First-principles data

compound  space group  system  theory  result
O9 Sr3 Ti2 Zr1  Cmmm, no. 65  -2.25% (001) biaxial strain, out-of-plane dimension fixed  DFT (LDA)  energy relative to the unstrained structure 20.55 meV per atom; direction-averaged in-plane stress σ_ip (positive for tension) -12.21 GPa
CsTlF3  Fm-3m  -  DFT-PBEsol  theoretical minimum direct band gap 2.429 eV